Calculated properties

RhFeSrAs2 in I-4m2, neutral arsenic on the iron site (As_Fe), calculated in a cell of 25 atoms | PBEsol+DMFT | largest screened d-shell local moment in the paramagnetic phase 0.548 μ_B | largest instantaneous d-shell magnetic moment 1.865 μ_B
Cr2Rh3Pt4 in C2/m, (100) surface, 8.1 Å film | PBEsol+DMFT (remark: not the ground state) | largest screened d-shell local moment in the paramagnetic phase 4.015 μ_B | largest instantaneous d-shell magnetic moment 4.161 μ_B
NiCo3 in Pmmn, (100) slab, film 11.9 angstroms in thickness | PBEsol+DMFT | largest screened d-shell local moment in the paramagnetic phase 1.171 μ_B | largest instantaneous d-shell magnetic moment 1.738 μ_B | quasiparticle mass renormalisation 2.674
V4SbSe8 in F-43m | PBEsol+DMFT | largest screened d-shell local moment in the paramagnetic phase 1.662 μ_B | largest instantaneous d-shell magnetic moment 2.352 μ_B
Mn2SrF6 in P-31m, neutral vacancy on the fluorine sublattice (V_F), calculated in a cell of 27 atoms | PBEsol+DMFT | largest screened d-shell local moment in the paramagnetic phase 4.920 μ_B | largest instantaneous d-shell magnetic moment 4.928 μ_B
Ba3MnSb2O6 in P-3m1, (10-10) surface, 10.0 Å film | PBEsol+DMFT | largest screened d-shell local moment in the paramagnetic phase 4.767 μ_B | largest instantaneous d-shell magnetic moment 4.792 μ_B
CrBaS3 in P63/mmc | PBEsol+DMFT | largest screened d-shell local moment in the paramagnetic phase 1.995 μ_B | largest instantaneous d-shell magnetic moment 2.561 μ_B | quasiparticle mass renormalisation 2.595
Al5Rh6Mn in Cmmm, (010) slab, film 6.3 angstroms in thickness | PBEsol+DMFT | largest screened d-shell local moment in the paramagnetic phase 3.862 μ_B | largest instantaneous d-shell magnetic moment 3.987 μ_B
Cs2NaTiBr6, (110) film, about 8 Å thick | PBEsol+DMFT | largest screened d-shell local moment in the paramagnetic phase 1.018 μ_B | largest instantaneous d-shell magnetic moment 1.441 μ_B
B2 PdMn in Pm-3m, indium dopant on a manganese site (In_Mn), on 1 of 16 sublattice sites | PBEsol+DMFT | largest screened d-shell local moment in the paramagnetic phase 3.935 μ_B | largest instantaneous d-shell magnetic moment 4.018 μ_B
CaNi4O8 in R-3m, Cu substituting for Ni (site 1 of 2), 1 in 8 | PBEsol+DMFT | largest screened d-shell local moment in the paramagnetic phase 1.798 μ_B | largest instantaneous d-shell magnetic moment 1.854 μ_B
FeBi2F8 in C2/m | PBEsol+DMFT | largest screened d-shell local moment in the paramagnetic phase 3.919 μ_B | largest instantaneous d-shell magnetic moment 3.929 μ_B
GaAlFe6Si4 in P6/mmm | PBEsol+DMFT | largest screened d-shell local moment in the paramagnetic phase 0.971 μ_B | largest instantaneous d-shell magnetic moment 1.876 μ_B | quasiparticle mass renormalisation 2.483
V4In2CN in P-3m1, B substituting for N, 1 in 4 | PBEsol+DMFT | largest screened d-shell local moment in the paramagnetic phase 0.342 μ_B | largest instantaneous d-shell magnetic moment 1.893 μ_B
Pd7Au in Fm-3m | PBEsol+DMFT | largest screened d-shell local moment in the paramagnetic phase 0.134 μ_B | largest instantaneous d-shell magnetic moment 0.731 μ_B
Ni7Co in P-6m2, neutral vacancy on the nickel sublattice (V_Ni) (site 3 of 3), calculated in a cell of 24 atoms | PBEsol+DMFT | largest screened d-shell local moment in the paramagnetic phase 1.428 μ_B | largest instantaneous d-shell magnetic moment 1.813 μ_B
FePdAl2 in P4/mmm, (110) surface, 4.1 Å film | PBEsol+DMFT | largest screened d-shell local moment in the paramagnetic phase 1.874 μ_B | largest instantaneous d-shell magnetic moment 2.292 μ_B
SnMnSe4 in C2/m, 2D slab, layer count 2 | PBEsol+DMFT | largest screened d-shell local moment in the paramagnetic phase 3.219 μ_B | largest instantaneous d-shell magnetic moment 3.442 μ_B
MnY2Se4 in I41/amd, sulfur dopant on a selenium site (S_Se), on 1 of 16 sublattice sites | PBEsol+DMFT | largest screened d-shell local moment in the paramagnetic phase 4.833 μ_B | largest instantaneous d-shell magnetic moment 4.850 μ_B
GaNiIrMg in F-43m, calcium dopant on a magnesium site (Ca_Mg), x_Ca = 25% | PBEsol+DMFT | largest screened d-shell local moment in the paramagnetic phase 0.092 μ_B | largest instantaneous d-shell magnetic moment 0.948 μ_B
ZnNi7 in Fm-3m, neutral oxygen interstitial (O_i), calculated in a cell of 32 atoms | PBEsol+DMFT | largest screened d-shell local moment in the paramagnetic phase 0.267 μ_B | largest instantaneous d-shell magnetic moment 1.036 μ_B
AgCoBa2N in P4/mmm | PBEsol+DMFT | largest screened d-shell local moment in the paramagnetic phase 1.067 μ_B | largest instantaneous d-shell magnetic moment 1.805 μ_B
MnYBaS4 in P21/m | PBEsol+DMFT | largest screened d-shell local moment in the paramagnetic phase 3.722 μ_B | largest instantaneous d-shell magnetic moment 3.868 μ_B
Ni2Nb in I4/mmm | PBEsol+DMFT | largest screened d-shell local moment in the paramagnetic phase 0.101 μ_B | largest instantaneous d-shell magnetic moment 1.745 μ_B | quasiparticle mass renormalisation 1.247
NiCoSrP2 in I-4m2 | PBEsol+DMFT | largest screened d-shell local moment in the paramagnetic phase 0.301 μ_B | largest instantaneous d-shell magnetic moment 1.411 μ_B
PbSnMo6 in Pm-3 | PBEsol+DMFT | largest screened d-shell local moment in the paramagnetic phase 0.098 μ_B | largest instantaneous d-shell magnetic moment 1.776 μ_B | quasiparticle mass renormalisation 1.126
InZn3Co4Ir4Hf4 in P-43m | PBEsol+DMFT | largest screened d-shell local moment in the paramagnetic phase 0.337 μ_B | largest instantaneous d-shell magnetic moment 1.430 μ_B | quasiparticle mass renormalisation 1.534
Cr2ZrHf2N5 in R-3m | PBEsol+DMFT | largest screened d-shell local moment in the paramagnetic phase 2.386 μ_B | largest instantaneous d-shell magnetic moment 2.742 μ_B
Fe5Si in P-3m1 | PBEsol+DMFT | largest screened d-shell local moment in the paramagnetic phase 2.209 μ_B | largest instantaneous d-shell magnetic moment 2.532 μ_B
Pt8Mn in I4/mmm, neutral manganese on the platinum site (Mn_Pt) (next to 1 Mn and 11 Pt), calculated in a cell of 27 atoms | PBEsol+DMFT | largest screened d-shell local moment in the paramagnetic phase 3.995 μ_B | largest instantaneous d-shell magnetic moment 4.098 μ_B
Al6NiCo in R3m | PBEsol+DMFT | largest screened d-shell local moment in the paramagnetic phase 0.661 μ_B | largest instantaneous d-shell magnetic moment 1.523 μ_B
VTi2HfSe8 in P2/m, 2D slab, layer count 1 | PBEsol+DMFT | largest screened d-shell local moment in the paramagnetic phase 1.257 μ_B | largest instantaneous d-shell magnetic moment 2.037 μ_B | quasiparticle mass renormalisation 2.026